First-principles data

Compound & System & Functional & Calculated gap between the highest occupied and lowest unoccupied states at Γ for a sheet supercell of 72 atoms [eV] \\
\hline
H2S/porous h-BN (one molecule, free-standing monolayer, one six-atom ring removed, one H on each of the 6 pore-edge atoms) & at the transition state for passing through & HSE06-D3(BJ) on r²SCAN+rVV10 geometries & 5.52 \\